Computed values

With HSE12s, we obtain for IrNi<sub>4</sub> in I4/mmm a net spin moment of 0.86 Bohr magnetons per atom.
With vdW-DF-cx, we obtain for Fe<sub>3</sub>PtNi<sub>12</sub> in P4/mmm a net spin moment of 1.02 Bohr magnetons per atom.
Calculations on MnCo<sub>3</sub>Fe<sub>2</sub>Ni<sub>2</sub> in P-4m2 with PBEsol+SOC (remark: not the ground state) yield a net spin moment of 1.37 Bohr magnetons per atom.
With r2SCAN-L, we obtain for scheelite-type samarium arsenate a net spin moment of 0.83 Bohr magnetons per atom.
Calculations on RaCr2Bi2 in I4/mmm (at 1 GPa) with DFT-HSE06 yield a net spin moment of 0.00 Bohr magnetons per atom.
With HISS, we obtain for SrRuTeO6 in P312 (-2.25% biaxial strain in the (0001) plane, other dimensions held) a net spin moment of 0.22 Bohr magnetons per atom.
Calculations on CoAg<sub>6</sub>Cu<sub>5</sub> in Immm (using the CoPt<sub>6</sub>Cu<sub>5</sub> cell parameters) with DFT-r2SCAN yield a net spin moment of 0.16 Bohr magnetons per atom.
With DFT-PBEsol, we obtain for RbCrVCl<sub>6</sub> in P-31c (+0.5% (0001) biaxial strain) a net spin moment of 0.67 Bohr magnetons per atom.